Computed values

We ran PBEsol interface line-up with HSE06 oxide band edges on the TiN gate on the HfO2/SiO2 dielectric bilayer (2.4 nm/0.7 nm) with 1 cap-plane scandium, 4 contact-plane tungsten and 2 second-plane oxygen atoms and found that its effective work function of the gate electrode (Φm,eff) is 4.49 eV.
We ran PBEsol interface line-up with HSE06 oxide band edges on HfN on 2.5 nm HfO2 and 0.4 nm SiO2, cap plane with 2 Al, oxygen plane with 2 N and found that its effective work function of the gate electrode (Φm,eff) is 5.12 eV.